* ordered Hf₀.₅Zr₀.₅O₂ (space group Pc), La–Ti complex (La(Zr)–Ti(Hf)), polar orthorhombic phase, Hf and Zr in alternate (001) planes, charge 0, spin 1/2, about C1 symmetry, nucleus: La with 8 O at 2.31 to 2.82 Å, part of the defect, 4.44 Å from the atom with the most spin: r2SCAN on HSE06 geometries (remark: a lower, rearranged state exists) Voronoi spin population of the atom 0.019 electrons
* amorphous HfO₂ surface with an F coverage of 6.7 nm⁻², ligand transfer F* + GaCl3 → Cl* + GaFCl2, which hands Cl to a top Hf atom (originally bonded to 5 F and 1 O), 1.19 nm² slab cell: RPBE//r2SCAN+rVV10 (remark: r2SCAN+rVV10 missed its lab check on barriers; a higher saddle may lie on the way; a lower path may exist; one patch of a glass that a learned potential made; the barrier may be largely the molecule's release from another site; the surface is metastable, as it has a lower form) activation energy from the adsorbed state 0.81 eV, energy of the transition state relative to the isolated reactants 0.55 eV, barrier for the reverse step, starting from the adsorbed products 0.44 eV
* monoclinic ZrO2 (space group P21/c), N on O's site next to Si on Zr's site, charge +2, spin 1/2, on the O site with 3 Zr at a mean 2.09 Å, about C1 symmetry, nucleus: O with 1 Si at 1.71 Å and 2 Zr at 2.16 to 2.21 Å, 2.38 Å from the atom with the most spin: r2SCAN on HSE06 geometries (remark: in a test radical the isotropic part was over 25% off the all-electron value) isotropic hyperfine parameter a for ¹⁷O -25.7 MHz, anisotropic part b of the ¹⁷O hyperfine interaction (A∥ = a_iso + 2b) -7.43 MHz
* bare (110)-oriented copper surface, ordered monolayer of the phosphonic acid C12H27O3P (R-PO(OH)2 → RPO3H* + ½ H2, R = dodecyl), 4.46 × 10¹⁴ molecules/cm², 2 per cell: r2SCAN+rVV10 on rev-vdW-DF2 geometries (remark: not checked against measurements) surface work function prior to functionalisation 4.55 eV
* CH₃OH(ads) → CH₂OH(ads) + H(ads) on acetylacetonate-covered Ir(111) (1.9 ligands/nm²), 1.61 nm² cell, acac: acetylacetonate: optB88-vdW//rev-vdW-DF2 (remark: the same calculation in rev-vdW-DF2 missed its lab check on clean surfaces' barriers; the clean surface's cell may differ in width) difference in gas-referenced transition-state energy between the covered and clean surfaces (covered − clean) -0.19 eV
* reaction Sc(Me-amd)Cp2(g) + 3 [AlCl3]2(g) + 8 H2(g) → Al3Sc(s) + Al(Me-amd)Cl2(g) + 2 AlCp(g) + 16 HCl(g), Me-amd: N,N'-dimethylacetamidinate: ωB97M-V with measured sublimation enthalpies and rev-vdW-DF2's formation energy of the solid (remark: this method missed its lab check) enthalpy of reaction at 298 K 22.51 eV
* α-quartz SiO₂, Tc incorporated on the Si sublattice (Tc(Si)), charge -1, spin 2, about C2 symmetry, nucleus: Si with 4 O at 1.58 to 1.63 Å, 3.19 Å from the atom with the most spin, mean of 2 alike: hybrid DFT (HSE06) Voronoi spin population of the atom 0.011 electrons, s-projected spin magnetization within the atom's PAW sphere 0.003 electrons, p contribution to the site's PAW-sphere spin magnetisation 0.004 electrons, atomic d spin population ρ_d (PAW sphere) 0.004 electrons
* amorphous InGaZnO₄ surface carrying 6.9 × 10¹⁴ OH/cm², band of the symmetric C-H stretch of CH2 bonded to C and N (2 modes per cell) at the reacting site before the step O-SiH2(NEt2)* + H2O → O-SiH2(OH)* + HNEt2 (earlier: SiH2(NEt2)2 binds at O-H and loses NEt2 as HNEt2), 1.2 nm² per periodic cell: DFT (PBEsol) (remark: not checked against measurements; one small patch, and a learned potential made the glass; rough, from few k-points) integrated IR absorption intensity per cell, summed over both in-plane polarisations 47 km/mol
* 2H-MoSe₂:Fe (P63/mmc, [Fe] = 6.7×10²⁰ cm⁻³, 4.17% of Mo sites), bulk layered host, neutral dopants in periodic supercell geometry, lattice held at undoped r2SCAN+rVV10 values, site sym. mm2, w/o SOC: TASK on r2SCAN+rVV10 geometries (remark: not checked against measurements; another form is close in energy, and other methods may prefer it) ΔE_VBM (doped minus undoped, host cores aligned) 0.052 eV, retained spectral weight at the valence band maximum (VBM) 58 %, Fe-projected weight of the valence-band edge 6.0 %, VBM spin splitting (minority − majority) -0.077 eV, E_C(doped) − E_C(undoped) with the host cores aligned -0.010 eV, remaining spectral weight at the bottom of the conduction band 61 %
* alpha-GaN, Li–Mg complex (Li(Ga)–Mg(Ga)), total spin moment of 2 μB in the +1 charge state and 1 μB in the 0 charge state: DD-r2SCAN (remark: the same atoms are lower as another defect) configuration coordinate displacement ΔQ for the +1/0 transition 2.18 amu^½ Å, largest atomic displacement between the +1 and 0 charge states 0.13 Å
* isolated Ni adatom on Ru(0001) under 3% biaxial tensile strain: r2SCAN+rVV10 (remark: this method missed its lab check on metal adatoms) adatom adsorption energy, E_ads = E(slab+atom) − E(slab) − E(atom) -4.238 eV
* amorphous In-Zn mixed oxide with a molar In-to-Zn ratio of 5:1, O atom (bonded to 3 In and 1 Zn; 3.12 Å from the defect) at interstitial H (charge -1; as a hydroxyl; nearest metals Zn at 2.5 Å, Zn at 2.6 Å, In at 2.7 Å, In at 2.7 Å and In at 2.8 Å): LAK on r2SCAN geometries (remark: such values missed their lab check; a learned potential made the glass; it may ionize in a larger cell; metals trap two of the electrons, and in HSE06 such forms are almost never as stable as charge +1) ¹⁷O quadrupole coupling C_Q (eQV_zz/h) 2.39 MHz
* amorphous In-Ga-Zn-O (In:Ga:Zn = 1:3:6), Ga atom (bonded to 4 O at 1.79 to 1.88 Å), pristine, quenched model 7: LAK on r2SCAN geometries (remark: such values missed their lab check; a learned potential made the glass) C_Q(⁷¹Ga) -16.6 MHz
* pristine (11̄02) facet of α-phase Al₂O₃, N atom (bonded to 2 H and C, and to Al of the surface; donating an H bond to O) of intact adsorbed aniline, adsorbate coverage of 0.82 per nm²: r2SCAN ΔSCF on r2SCAN+rVV10 geometries N 1s binding energy (referenced to the vacuum level of the adsorbate-free surface, calibrated to one measured line) 405.84 eV
* cubic Y₂O₃, Zr–Zr complex (Zr(Y)–Zr(Y)), most stable geometry for each charge state: hybrid DFT (HSE06) (remark: not checked against measurements) relaxation volume for q = -1, E_F at the VBM -5.2 Å3, charge-state -1 relaxation volume, Fermi level pinned to the conduction band edge -9.9 Å3
* hydroxylated bixbyite In2O3(111), with 3.4 bridging OH per nm², C atom (in C2H6GaO; bonded to 3 H and C) of the adsorbed product of the step O-GaEt2* + H2O → O-GaEt(OH)* + C2H6 (earlier: GaEt3 binds at O-H and loses Et as C2H6), coverage 0.56 per nm²: PBEsol ΔSCF on r2SCAN+rVV10 geometries (remark: not checked against measurements; the product may have lower forms) shift in carbon 1s binding energy from that of carbon bonded to 3 H and one C in gaseous triethylgallium (TEG) -1.33 eV
* La-substituted HfO₂ in the monoclinic P21/c structure (12.5% of cation sites, filled layer by layer in adjacent planes normal to the polar phase's c axis) with charge-balancing vacancies on 3.12% of the O sublattice, fully relaxed Hf₂₈La₄O₆₂ supercell: DFT (r2SCAN) (remark: not checked against measurements; the polar phase is strongly distorted) energy difference from the polar Pca2_1 phase, E − E(Pca2_1) -11.3 meV per formula unit
* hydroxyl-terminated hexagonal La₂O₃(0001) with a surface OH density of 10.0 nm⁻², band of the O-H stretch of OH bonded to three La (the higher in wavenumber of 2 such; one mode per cell) at the reacting site before the step O-H* + O-HfCl3* → (O)2HfCl2* + HCl (earlier: HfCl4 binds at O-H and loses Cl as HCl), 1.2 nm² per periodic cell: rev-vdW-DF2 (remark: such values missed their lab check in r2SCAN+rVV10; one of several forms of this termination) harmonic normal-mode frequency 3677 cm⁻¹
* amorphous Ga-Zn mixed oxide with a molar Ga-to-Zn ratio of 1:2, pristine, quenched model 5: HSE06 ΔSCF on r2SCAN geometries (remark: such values missed their lab check; a learned potential made the glass) shift in mean XPS binding energy difference (O 1s − Ga 2p), referenced to crystalline β-phase Ga₂O₃ -0.05 eV, change in the average core-level separation E_b(O 1s) − E_b(Zn 2p) compared with the ZnO crystal -0.18 eV
* near-interface Al-O bond in amorphous Al₂O₃/SnO(001), 0.4 Å into the amorphous Al2O3 from interface 1, total charge 0, reaction: Al-O + H2 → Al-H + H-O: HISS (remark: one path at one site in one model; an end point may not be fully relaxed; may include a change elsewhere in the stack; the products have a lower arrangement; not checked against measurements) reverse activation energy 0.37 eV, energy change of the reaction (products minus reactants) 0.01 eV
* amorphous In-Zn mixed oxide with a molar In-to-Zn ratio of 1:3, hydroxyl's O at interstitial H (charge +1): LAK with a full core hole on r2SCAN geometries (remark: such values missed their lab check; a learned potential made the glass; some sites include a lasting rearrangement of the glass) site-averaged oxygen K-edge X-ray absorption centroid shift (31 sites, each referenced to the same atom without the defect) 0.99 eV, lowest value over 31 sites of the oxygen K-edge X-ray absorption centroid shift, referenced to the same atom without the defect 0.43 eV, change in centroid energy of an atom's O K-edge absorption on introducing the defect, highest of 31 sites 1.40 eV, SD (1σ) of the shift in O K-edge XANES centroid energy over 31 sites 0.26 eV, O K-edge absorption centroid shift relative to the same atom without the defect, averaged over the 6 sites coordinated by 2 In and 1 Zn 1.14 eV, O K-edge absorption centroid shift relative to the same atom without the defect, averaged over the 4 sites coordinated by 1 In and 1 Zn 1.08 eV
* H at a subsurface interstitial site of Mo(111), weakest-bound H at 15.5 atoms/nm² (8/cell), most stable subsurface site at depth ≤ 2.15 Å, others still adsorbed: RPBE on rescaled rev-vdW-DF2 geometries (remark: the same calculation in rev-vdW-DF2 missed its lab check on pure metals) energy with respect to surface-adsorbed H 0.73 eV
* hydrogen transfer from CH₃CHCHC* to the Sc/Si-terminated ScSi(010) surface (c < a < b axis convention) to give CH₃CCHC* and H*: rev-vdW-DF2 C-H separation at the saddle point for the dissociating bond 1.67 Å, ν‡ (magnitude of the imaginary frequency, fixed slab) 1011 cm⁻¹, transition-state net Bader charge of the adsorbate -2.22 e, ZPE(TS) − ZPE(reactant state) -0.16 eV
* interstitial W atom in hydrogenated amorphous silicon containing 10 at.% hydrogen, mean over the most stable site of each cell: r2SCAN+rVV10 on r2SCAN geometries (remark: not checked against measurements; a learned potential made the glass; charge or spin leaves the guest in some cells) charge-state transition level (+/0) referenced to the VBM 0.35 eV
* thermal ALD of Rh on Rh(100) from Rh(MeCp)(chd), then O3, then H2, doses: 10 Pa for 2 s then 100 Pa for 10 s then 100 Pa for 10 s, with 5 s purges, chd: 1,3-cyclohexadiene: a mean-field microkinetic model on RPBE//rev-vdW-DF2 (worse than guessing on published processes) (remark: this model missed its lab check; the model has no sink for the precursor's carbon, so any that stays limits growth; saturation is unsure, as dense layers rebuild the surface; no growth of Rh; that may be false, as this functional puts deposition too far uphill) net GPC (Rh, 100 °C) 0.00 atoms/nm², net GPC (Rh, 200 °C) 0.00 atoms/nm², net GPC (Rh, 300 °C) 0.00 atoms/nm²
* Tm-doped tetragonal (P42/nmc) Hf₀.₅Zr₀.₅O₂ with Tm on 18.8% of cation sites and compensating vacancies on 4.69% of O sites, σ = 0, single SQS configuration, Hf₁₃Zr₁₃Tm₆O₆₁: HSE06 on r2SCAN+rVV10 geometries (remark: not checked against measurements; nearer to cubic than to tetragonal; 4f levels left out) calculated band gap E_g (counting any defect levels) 5.6 eV
* beta-Si₃N₄ (space group P6₃/m), P–O complex (P(Si)–Oᵢ), net spin moment: 1 μB for charge -2, 0 μB for charge -3, metastable defect configuration for charge -3: DFT (r2SCAN) (remark: one charge is never the lowest (negative U); this method missed its lab check) charge-state transition level (2-/3-) referenced to the VBM 4.01 eV, charge-state transition level (2-/3-) under the CBM 0.98 eV
* H-capped diamond(111) (one H on every first-layer C) with adsorbed PH₃, intact molecule, surface coverage 1.14 nm^-2: ωB97M-V//r2SCAN+rVV10 (remark: not checked against measurements) adsorption energy (negative if bound) -0.20 eV
* reaction Ni(iPr-amd)2* → Ni(iPr-amd)* + iPr-amd* on Al/Ni-terminated NiAl(110) precovered with 2.4 CH3 per nm², 1.64 nm² cell, iPr-amd: N,N'-diisopropylacetamidinate: rev-vdW-DF2 (remark: this method missed its lab check on clean surfaces' barriers; only an estimate, as no saddle converged) activation energy from the adsorbed reactant 0.64 eV
* cubic BAs (space group F4̄3m), Cl incorporated on the As sublattice (Cl(As)), charge state +2, free-carrier scattering neglected: r2SCAN + T-matrix and Boltzmann transport (remark: this method missed its lab check on dopants that give free carriers; rough, as an atom is too loosely held to be harmonic) critical defect density n_c for a 10% loss of lattice thermal conductivity (LTC) at 300 K 4.8e+17 cm^-3, critical defect density n_c for a 50% loss of lattice thermal conductivity (LTC) at 300 K 4.8e+18 cm^-3
* a Si dangling bond (backed by two Si and one O) near the interface of HfO2 on Si(001), 0.6 Å into the Si from interface 2, the lower (001) face of Si against HfO2, total charge 0, reaction: among the atoms of Si• + HF, a step that breaks Hf-F and O-Hf and forms Si-F: r2SCAN+rVV10 (remark: one path at one site in one model; a more direct path may be much lower; the reactants have a lower arrangement; not checked against measurements) E_a,fwd 0.53 eV
* t-ZrO₂ (101) slab in vacuum (P42/nmc, 6 cation layers), indexed on a 3.6 × 3.6 × 5.2 Å cell, bare, doped with 1 La for Zr and 1 F for O per 45 Å² cell, dopants in the middle layers: r2SCAN on r2SCAN+rVV10 geometries (remark: not checked against measurements) solution energy of La taking up hexagonal La₂O₃ and HF and giving off monoclinic ZrO₂ and H₂O -0.784 eV per La, size of the change in the vacuum-level discontinuity caused by doping 0.22 eV